DFT results

## (221)-oriented Lu2Cu2Sn surface (P4/mbm)
r²SCAN results
γ_surf: 1.34 J m-2

## (105)-oriented La5As4Se surface (Immm)
r²SCAN+rVV10 results
γ_surf: 0.78 J m-2

## (131)-oriented Hf5TiN6 surface (C2/m)
r²SCAN results
γ_surf: 1.62 J m-2

## (1-21)-oriented Hg8Bi surface (P-1)
r²SCAN results
γ_surf: 0.24 J m-2

## (111)-oriented half-Heusler ScPtSb surface (F-43m)
r²SCAN results
remark: may be polar
γ_surf: 1.54 J m-2

## (221)-oriented HfZn surface (Pm-3m)
r²SCAN results
γ_surf: 2.10 J m-2

## (110)-oriented Ga3Sb(NO2)4(NO3)16 surface (I-4)
r²SCAN+rVV10 results
remark: may be polar
γ_surf: 0.32 J m-2

## (331)-oriented Sc4ZrO surface (C2/c)
r²SCAN+rVV10 results
γ_surf: 1.59 J m-2